Computed values

With r2SCAN meta-GGA, we obtain for TbMn4Si2 (Cmmm) a formation energy from the elements of -0.44 eV/atom.

Calculations on ErNiRh2B (P4/mmm) with r2SCAN meta-GGA yield a mass density of 10.78 g/cm³, an energy relative to competing phases of -31 meV/atom and an electronic DOS g(EF) of 0.05 per eV per atom.

With AMSET without the carriers' screening of phonons (r2SCAN's bands fitted to HSE06's, with spin-orbit coupling), we obtain for NaNbSe2 (P63/mmc) a ratio of POP to total scattering rate for holes in the pristine crystal at T = 600 K of 93 %, an AMSET p-type PF_best/PF_worst at 600 K and the optimal doping for the best axis of 9.1, a maximum p-type power factor along the best axis at 600 K from AMSET of 43.2 μW/(cm K²), an electrical conductivity σ computed with AMSET for 10¹⁹ cm⁻³ hole doping at 600 K of 74 S/cm and a μp from AMSET at 600 K and 10¹⁹ holes/cm³ of 46 cm2/V·s.

Calculations on Y3GeSe2 (Immm) with anisotropic Eliashberg theory in r2SCAN yield a r2SCAN superconducting critical temperature from the anisotropic Eliashberg equations of 0.0 K.

Calculations on Y2AuSn (Amm2) with r2SCAN+rVV10 yield a theoretical Eg of 0.00 eV.

Calculations on Ba2Bi2O2Te3 (C2/m) with r2SCANh yield a frequency of the highest optical mode at the Γ point (LO–TO splitting included) of 544 cm-1.

Calculations on the (100) surface of CdGeAsP (I212121) with r2SCAN meta-GGA yield a surface energy of 0.75 J/m².

Calculations on the (01-11) facet of Ba5Co5O14 (P-3m1) with r2SCAN meta-GGA (remark: may be polar) yield a surface energy of 0.91 J/m².